trigonal Nb2Se3 (P3m1, No. 156), 2D form, 1 layer | optB88-vdW (remark: doubtful) | WF: 5.36 eV
tetragonal Ti5TaIn4 (P4/mmm, No. 123), (1 0 1) surface plane, 11.7 Å film | r2SCAN+D3(BJ)-ATM | WF: 3.82 eV
tetragonal Ti5Ru4Ga (P4/mmm, No. 123), (1 1 0) surface plane, 4.3 Å film | DFT-PBEsol | WF: 4.36 eV
tetragonal W2IrRh (I4/mmm, No. 139), (1 0 0) surface plane, 5.8 Å film | BLYP | WF: 4.03 eV
La3In2 (Immm), (010) surface, 11.1 Å film | DFT-r2SCAN | WF: 4.03 eV
Ir2CoZn, (100)-oriented film, about 9 Å thick | DFT-HSE06 (remark: doubtful) | WF: 4.86 eV
SrGa5 (P6/mmm), (11-20) surface, 4.6 Å film | DFT-HSE06 | WF: 3.78 eV
tetragonal Ag4Al3 (I4/mmm, No. 139), (0 0 1) surface plane, 13.9 Å film | BLYP | WF: 3.93 eV
cubic Pd4Al (P213, No. 198), (0 0 1) surface plane, 9.9 Å film | DFT-HSE06 | WF: 4.53 eV
Hf2TaSi2, (100)-oriented film, about 14 Å thick (on the ordered crystal's own axes), with Nb for the outermost Hf | DFT (LDA) | WF: 4.51 eV
orthorhombic VWMo2Si8 (Cmm2, No. 35), (0 1 0) surface plane, 11.7 Å film | HISS+SOC | WF: 4.59 eV
monoclinic Mg5YAg6 (P2/m, No. 10), (0 0 1) surface plane, 7.1 Å film | DFT-PBEsol | WF: 3.97 eV
tetragonal Zr4Mn (I4/m, No. 87), (1 1 0) surface plane, 11.0 Å film | DFT-r2SCAN | WF: 3.64 eV
Sc2PTe2, 2D form | N12-SX (remark: doubtful) | WF: 5.55 eV
Ca2LaZn2Ga2 (R-3m), (11-20) surface, 8.8 Å film | DFT-r2SCAN | WF: 3.42 eV
CuInSn, (101)-oriented film, about 11 Å thick ({111} on the underlying cubic axes), with Bi for the outermost In | DFT-PBEsol | WF: 4.12 eV